| Formula | Space group | Case | Method | Remark | Result |
|---|---|---|---|---|---|
| Cs4Fe2O5 (cesium iron oxide) | C2/c, monoclinic | substitutional Mg on the Fe site (Mg_{Fe}), 1 in 8 | HSE06 | not the ground state; doubtful | computed maximum gap around the Fermi energy 1.680 eV |
| Ga2MnS2Se2 | P1, triclinic | substitutional Sn on the Ga site (Sn_{Ga}) (site 2 of 2), 1 in 10 | LDA | - | cell spin magnetic moment 24 μ_B; maximum local spin moment 4.355 μ_B |